Q: What does MACE-MPA-0 (machine-learned potential) give for Cd2In3GaO8 (R-3m)?
A: The lowest q = 0 optical phonon frequency ν_opt (minus sign if imaginary) is 82.58 1/cm.

Q: What does PW91 give for SrCeO3 (P3m1)?
A: The hole effective mass (harmonic mean over directions) is 3.118 mₑ.

Task: estimate the SevenNet-l3i5+D3(BJ) (machine-learned potential) result for ordered InSe0.75S0.25 (Pm).
Answer: heat of formation -0.52 eV/atom

Task: estimate the GGA-PBEsol result for Ba2TiSnO6 (Pmm2).
Answer: me* 0.36 mₑ

Task: estimate the MACE-MPA-0 (machine-learned potential) result for Sc2FeBiO6 (R3).
Answer: incompressibility 155 GPa

Task: estimate the r²SCAN result for VNbN2 (P3m1) (10 GPa).
Answer: computed energy band gap 0.00 eV

Q: What does MACE-MPA-0 (machine-learned potential) give for CsPbBr3 (Amm2)?
A: The heat of formation is -1.47 eV/atom.

Task: estimate the DFT-LDA result for shandite-type Ni3Sn2S2 (15 GPa).
Answer: density of states within about 0.2 eV of the Fermi energy 0.431 states/eV per atom

Task: estimate the PET-OMat-S (machine-learned potential) result for Sr3CrN3 (P6_3/m) (under uniaxial strain of +3% in the [1-100] direction).
Answer: volume 20.7 Å^3/atom

Task: estimate the PET-MAD-S 1.6 (machine-learned potential) result for Ga2AlN3 (P3m1) (-1.6% isotropic strain within the (10-10) plane).
Answer: E(ε) − E(0) 7.040 meV atom⁻¹ and mean biaxial stress (tension positive) -6.525 GPa

Task: estimate the PBE+D3(BJ) result for WSSe (Cm) (-1.6% isotropic strain within the (100) plane).
Answer: hole effective mass (harmonic mean over directions) 0.846 mₑ, E(ε) − E(0) 8.317 meV atom⁻¹ and mean biaxial stress (tension positive) -4.493 GPa

Q: What does HSE give for a sheet of ScGe2SbS5 (+1% biaxial strain in its plane) (remark: doubtful)?
A: The ionization potential (IP) is 6.70 eV.